Calculated properties

We ran hybrid DFT (HSE06) on Cl on the N site (Cl_N) in wurtzite aluminium nitride (space group P63mc, hexagonal) (spin state with total moment 0 μB for defect charge 0 and 1 μB for defect charge -1) and found that its transition level above valence band (0/-1) is 5.36 eV and its transition level below conduction band (0/-1) is 0.23 eV.
We ran DFT (r2SCAN) on N on O's site in rutile SnO2 (space group P42/mnm) (net spin 1 μB at charge +4 and 2 μB at charge +3, in a metastable form at charge +4) (remark: it has rearranged away from the named sites; the same atoms are lower as another defect; one charge is never the lowest (negative U); one charge would lose its carrier to a band; this method missed its lab check) and found that its transition level above valence band (+4/+3) is -0.19 eV and its transition level below conduction band (+4/+3) is 1.97 eV.
We ran r2SCAN+rVV10 on substitutional C at one Se site next to a vacant Se site in the same Se plane of freestanding single-layer 2H-MoSe2 (remark: such values missed their lab check) and found that its transition level above valence band (+1/0) is -0.22 eV, its transition level below conduction band (+1/0) is 1.79 eV, its transition level relative to the vacuum level (+1/0) is -5.80 eV, its transition level above valence band (0/-1) is 0.99 eV, its transition level below conduction band (0/-1) is 0.58 eV and its transition level relative to the vacuum level (0/-1) is -4.59 eV.
When interstitial N in Aurivillius-phase SrBi2Ta2O9 (space group Cmc21) is calculated with G₀W₀@r2SCAN + r2SCAN relaxation energies (remark: a lower state may be missing; an unsure finite-size correction; the host's gap is unsure; not converged with the cell's size; not checked against measurements), the transition level above valence band (+5/+3) is 1.41 eV.
We ran DFT (r2SCAN) on O_i in low-density a-InGaZnO4 (ρ = 5.24 g/cm³) (at a site where it rests at charge 0 as a peroxide ion, with O bonded to Ga at 1.99 Å, In at 2.21 Å, and O bonded to Zn at 2.07 Å, In at 2.25 Å, Zn at 2.29 Å) (remark: a learned potential made the glass; not checked against measurements, and a related check on crystals missed; one site in one model; includes a lasting rearrangement of the glass) and found that its transition level above valence band (0/-2) is 0.34 eV.
When B on Zr's site in PbZrO3 (space group Pbam) is calculated with hybrid DFT (HSE06) (remark: an unsure finite-size correction; the host's gap is unsure; not checked against measurements), the transition level above valence band (-1/-5) is 3.56 eV and the transition level below conduction band (-1/-5) is 0.36 eV.
We ran r2SCAN with HSE06 band edges on the Mn interstitial (Mn_i) in Zn4SeS3 (space group P-43m, cubic) (chemically ordered alloy) (remark: a lower state may be missing; less sure for a partly filled d or f shell; a charge may not be stable; the host's gap may be too narrow) and found that its transition level above valence band (+1/0) is 2.84 eV, its transition level below conduction band (+1/0) is 0.19 eV, its transition level above valence band (0/-1) is 2.97 eV and its transition level below conduction band (0/-1) is 0.06 eV.
When the Ti-In pair (Ti_Hf–In_Hf) in monoclinic hafnium dioxide (ground-state structure at each charge state q) is calculated with DD-r2SCAN (remark: the pair may not be bound; not checked against measurements), the transition level above valence band (-1/-2) is 4.43 eV, the pressure coefficient of the transition level's height above the valence band (-1/-2) is 29 meV/GPa and the pressure coefficient of the transition level's depth below the conduction band (-1/-2) is -21 meV/GPa.
When F on Sb's site in free-standing monolayer antimonene (buckled honeycomb) is calculated with r2SCAN+rVV10 (remark: the carrier is lower when delocalised; the same atoms are lower as another defect; such values missed their lab check), the transition level above valence band (+1/0) is -0.50 eV, the transition level below conduction band (+1/0) is 2.00 eV and the transition level relative to the vacuum level (+1/0) is -5.57 eV.
When F on the Se site (F_Se) in MgZn7Se8 (space group F-43m, cubic) (ordered alloy, 16e site, first shell of 3 Zn and 1 Mg atoms, mean neighbour distance 2.47 Å) is calculated with hybrid DFT (HSE06) (remark: the host's gap may be too narrow; this method missed its lab check), the transition level above valence band (+1/-1) is 2.18 eV and the transition level below conduction band (+1/-1) is 0.32 eV.
We ran r2SCAN with HSE06 band edges on Cr on the Al site (Cr_Al) in InAl3P4 (space group P-43m, cubic) (chemically ordered alloy) (remark: less sure for a partly filled d or f shell; the host's gap may be too narrow; this method missed its lab check) and found that its transition level above valence band (+1/0) is 0.64 eV, its transition level below conduction band (+1/0) is 1.76 eV, its transition level above valence band (0/-1) is 1.54 eV and its transition level below conduction band (0/-1) is 0.86 eV.
When Ce on the Mo site (Ce_Mo) in 3R-molybdenum(IV) sulfide is calculated with G₀W₀@r2SCAN + r2SCAN+rVV10 relaxation energies (remark: less sure for a partly filled d or f shell; not converged with the cell's size; not checked against measurements), the transition level above valence band (-1/-2) is 0.51 eV.
When Fe on the Hf site (Fe_Hf) in hafnium zirconate (HfZrO4) (space group Pc, monoclinic) (spin state with total moment 6 μB for defect charge 0 and 5 μB for defect charge -1) is calculated with HISS (remark: the same atoms are lower as another defect; the spin is unsure; this method missed its lab check), the transition level above valence band (0/-1) is 1.41 eV and the transition level below conduction band (0/-1) is 5.08 eV.
We ran r2SCAN+rVV10 on r2SCAN geometries on an interstitial Rh atom in a-SiOₓ (x = 1.75) (ensemble mean over amorphous models, lowest-energy site in each) (remark: not checked against measurements; the glass is a bond-switching model) and found that its transition level above valence band (+1/0) is 2.13 eV and its transition level above valence band (0/-1) is 2.75 eV.
We ran HISS on Ag on the Al site (Ag_Al) in sapphire (aluminium oxide) (spin state with total moment 1 μB for defect charge +1 and 2 μB for defect charge 0) (remark: this method missed its lab check) and found that its transition level above valence band (+1/0) is 1.67 eV and its transition level below conduction band (+1/0) is 7.78 eV.
When Sb on the Mg site (Sb_Mg) in MgZn3Se4 (space group P-43m, cubic) (chemically ordered alloy) is calculated with DD-RSH-CAM, the transition level above valence band (+3/+2) is 0.54 eV, the transition level below conduction band (+3/+2) is 2.83 eV, the transition level above valence band (+2/+1) is 0.97 eV, the transition level below conduction band (+2/+1) is 2.40 eV, the transition level above valence band (+1/0) is 2.40 eV and the transition level below conduction band (+1/0) is 0.97 eV.
We ran hybrid DFT (HSE06) on Rh on the Ba site (Rh_Ba) in tetragonal perovskite barium titanium oxide (remark: the perfect host is probably unstable at 0 K; less sure for a partly filled d or f shell; a charge may not be stable; the host's gap is unsure) and found that its transition level above valence band (+3/+2) is 0.29 eV and its transition level below conduction band (+3/+2) is 3.06 eV.
When Rh on Ti's site in tetragonal PbTiO3 (space group P4mm) is calculated with hybrid DFT (HSE06) (remark: less sure for a partly filled d or f shell; a charge may not be stable; a lower state may be missing; the host's gap is unsure), the transition level above valence band (-2/-3) is 2.96 eV and the transition level below conduction band (-2/-3) is 0.16 eV.
We ran hybrid DFT (HSE06) on the Pd interstitial (Pd_i) in ScAl7N8 (space group Cm, monoclinic) (chemically ordered alloy) (remark: a lower state may be missing; less sure for a partly filled d or f shell; a charge may not be stable; the host's gap may be too narrow; this method missed its lab check) and found that its transition level above valence band (+3/+2) is 0.47 eV and its transition level below conduction band (+3/+2) is 4.87 eV.
In experiments on GaP (F-43m), the defect level above the valence band is 400 meV (for Mn, acceptor, Mn3+ (d4)) and the defect level above the valence band is 0.38775 eV (for Mn, acceptor, infrared absorption). When Mn on the Ga site (Mn_Ga) in 3C-gallium monophosphide (spin state with total moment 4 μB for defect charge 0 and 5 μB for defect charge -1) is calculated with HISS (remark: this method missed its lab check), the transition level above valence band (0/-1) is 0.27 eV and the transition level below conduction band (0/-1) is 2.28 eV.
When Ir on the Al site (Ir_Al) in Al2SbAs (space group P-4m2, tetragonal) (chemically ordered alloy) is calculated with r2SCAN+rVV10 with HSE06 band edges (remark: spin-orbit coupling matters here, and is left out; less sure for a partly filled d or f shell), the transition level above valence band (+1/0) is 0.45 eV and the transition level below conduction band (+1/0) is 0.88 eV.
When the F interstitial (F_i) in Al8SbAs7 (space group F-43m, cubic) (chemically ordered alloy) is calculated with hybrid DFT (HSE06) (remark: a lower state may be missing; may be too deep; a charge may not be stable; this method missed its lab check), the transition level above valence band (0/-1) is 0.28 eV and the transition level below conduction band (0/-1) is 1.39 eV.
When the Cu interstitial (Cu_i) in InAl3As4 (space group P-43m, cubic) (chemically ordered alloy) is calculated with DD-RSH-CAM (remark: a lower state may be missing; less sure for a partly filled d or f shell; this method missed its lab check), the transition level above valence band (+1/0) is 2.19 eV and the transition level below conduction band (+1/0) is 0.07 eV.
When interstitial Au in monoclinic As2Se3 (space group P21/c) is calculated with DD-RSH-CAM (remark: a lower state may be missing; spin-orbit coupling matters here, and is left out; less sure for a partly filled d or f shell; a charge may not be stable; this method missed its lab check), the transition level above valence band (+3/+2) is 0.01 eV, the transition level below conduction band (+3/+2) is 2.15 eV, the transition level above valence band (+2/+1) is 0.02 eV and the transition level below conduction band (+2/+1) is 2.13 eV.